Within DFT (PBEsol), diffusion of the N_O-V_O complex in m-hafnium dioxide (path: the lowest for long-range travel along one line, charge +1) (remark: a rival form or path lies close; not checked against measurements) is found to have a lowest principal value of the saddle's elastic dipole less the ground state's orientation average (positive if it expands the crystal) of -8.0 eV, a middle principal value of the saddle's elastic dipole less the ground state's orientation average (positive if it expands the crystal) of -2.9 eV and a highest principal value of the saddle's elastic dipole less the ground state's orientation average (positive if it expands the crystal) of 2.2 eV.
Fe interstitial migration in indium gallium zinc oxide (InGaZnO4) (space group P2/m) (with its cations ordered, path: the lowest for long-range travel along one line, charge +2) was studied in r2SCAN meta-GGA (remark: a rival form or path lies close; the supercell may bias an open shell's anisotropy; not checked against measurements), where its lowest principal value of the saddle's elastic dipole less the ground state's orientation average (positive if it expands the crystal) equals -5.3 eV, its middle principal value of the saddle's elastic dipole less the ground state's orientation average (positive if it expands the crystal) equals -4.6 eV and its highest principal value of the saddle's elastic dipole less the ground state's orientation average (positive if it expands the crystal) equals -0.2 eV.
Within HSE06 hybrid DFT, Mn migration by the interstitial mechanism in bixbyite In2O3 (space group Ia-3) (path: the lowest for long-range travel, charge +3) (remark: depends on the cell's size; a rival form or path lies close; the supercell may bias an open shell's anisotropy; not checked against measurements) is found to have a lowest principal value of the saddle's elastic dipole less the ground state's orientation average (positive if it expands the crystal) of 3.5 eV, a middle principal value of the saddle's elastic dipole less the ground state's orientation average (positive if it expands the crystal) of 5.9 eV and a highest principal value of the saddle's elastic dipole less the ground state's orientation average (positive if it expands the crystal) of 7.1 eV.
Si interstitial migration in aluminium nitride (AlN) (path: the lowest for long-range travel within one plane, charge 0) was studied in r2SCAN meta-GGA (remark: a rival form or path lies close; not checked against measurements), where its lowest principal value of the saddle's elastic dipole less the ground state's orientation average (positive if it expands the crystal) equals -13.5 eV, its middle principal value of the saddle's elastic dipole less the ground state's orientation average (positive if it expands the crystal) equals 1.6 eV and its highest principal value of the saddle's elastic dipole less the ground state's orientation average (positive if it expands the crystal) equals 4.5 eV.